First-principles data

formula	space group	method	theoretical least direct gap [eV]
Ge3As2S3	Pmn21	HSE06	1.16